First-principles data

Formula & Method & Shortest C-Co distance (adsorbate C, surface Co) [angstrom] & Shortest C-Si distance (adsorbate C, surface Si) [angstrom] & Shortest N-Si distance (adsorbate N, surface Si) [angstrom] & Intramolecular C–H bond length of the adsorbed species [angstrom] & C–C bond length in the adsorbate [angstrom] & r_max(C–N), adsorbate-internal bonds [angstrom] \\
\hline
CH2CNCH2 adsorbed on the (111) facet of CoSi2 with Si as the terminating layer & rev-vdW-DF2 & 2.02 & 1.92 & 1.90 & 1.10 & 1.46 & 1.43 \\